DFT results

## chromium tin selenide (CrSnSe<sub>3</sub>) (P2<sub>1</sub>/m)
r²SCAN+rVV10 results
remark: metallic, and in good metals electrons carry most of the heat
bulk over shear modulus: 1.85
longitudinal sound speed: 3.42 km/s
transverse sound speed: 1.92 km/s
mean sound speed: 2.13 km/s
Debye temperature: 222 K
minimum lattice thermal conductivity: 0.49 W/(m K)